At the GGA-PBEsol level, FeAg7 in I4/mmm, #139 shows a formation enthalpy of 0.19 eV atom⁻¹.
At the r²SCAN level, CoNi3Ag4 in R3m, #160 shows a formation enthalpy of 0.30 eV atom⁻¹.
According to GGA-PBEsol, Ni4InSn2Sb in I4/mmm has a formation enthalpy of 0.08 eV atom⁻¹.
At the MACE-MPA-0 (machine-learned potential) level, ScZrSnN in P-6m2 shows a formation enthalpy of -1.24 eV atom⁻¹.
According to r2SCAN-L, LuGa2Al2 in I4/mmm has a formation enthalpy of -0.29 eV atom⁻¹.
According to SCAN, ZrPdSi in P63mc, #186 (remark: doubtful: it includes the strain energy of another functional's geometry) has a formation enthalpy of -0.97 eV atom⁻¹.
According to HSE, CdHg3Zn4Se8 in P3m1, #156 has a formation enthalpy of -0.62 eV atom⁻¹.
At the GGA-PBEsol level, Ti3Ru4Sb in R-3m, #166 shows a formation enthalpy of -0.61 eV atom⁻¹.
According to SOGGA, Gd2Zr2O7 in C2/m, #12 (remark: doubtful: it includes the strain energy of another functional's geometry) has a formation enthalpy of -3.41 eV atom⁻¹.
At the GGA-PBEsol level, Ni2Nb2Si3Ge in P4mm shows a formation enthalpy of -0.28 eV atom⁻¹.
At the RPA@PBEsol level, Ni3Fe in I4/mmm, #139 (remark: doubtful: it includes the strain energy of another functional's geometry) shows a formation enthalpy of -0.10 eV atom⁻¹.
According to HSE, CrFeH in Pmma, #51 (remark: doubtful: it includes the strain energy of another functional's geometry) has a formation enthalpy of 0.95 eV atom⁻¹.
At the RPA@r2SCAN level, BaAlTe2F in P4/mmm, #123 shows a formation enthalpy of -1.73 eV atom⁻¹.
At the GGA-PBEsol level, Ti2Si2WC5 in P3m1, #156 shows a formation enthalpy of 0.10 eV atom⁻¹.
According to PET-MAD-S 1.6 (machine-learned potential), Pb4Se3Te in R3m, #160 has a formation enthalpy of -0.46 eV atom⁻¹.
According to r²SCAN, SrAg2Ga3 in P6/mmm, #191 has a formation enthalpy of -0.29 eV atom⁻¹.
At the LDA level, Ni3Bi in I4/mmm, #139 shows a formation enthalpy of 0.12 eV atom⁻¹.
According to HSE, KIrSe2 in P-3m1, #164 has a formation enthalpy of -0.81 eV atom⁻¹.
At the SevenNet-0 (machine-learned potential) level, Sr2GeO4 in I4/mmm, #139 shows a formation enthalpy of -2.46 eV atom⁻¹.
At the MACE-MPA-0 (machine-learned potential) level, Sn2CdS3 in Cmmm, #65 (ordered, space group Cmmm) shows a formation enthalpy of -0.42 eV atom⁻¹.
According to r²SCAN, Sc3Ga in Pm-3m, #221 has a formation enthalpy of -0.34 eV atom⁻¹.
At the RPA@r2SCAN level, HfTiRuNi in P4mm shows a formation enthalpy of -0.53 eV atom⁻¹.
At the GGA-PBEsol level, Sc3CoGa3Ge2 in P-62m, #189 shows a formation enthalpy of -0.74 eV atom⁻¹.
At the GGA-PBEsol level, Cs2K2ZnBi2 in R-3m, #166 shows a formation enthalpy of -0.36 eV atom⁻¹.